In5Sc6Zr (Immm) by r2SCAN meta-GGA → per-atom electron population of the occupied In(5p) states 2.5, mean energy of the filled indium 5p states measured from the Fermi level -2.33 eV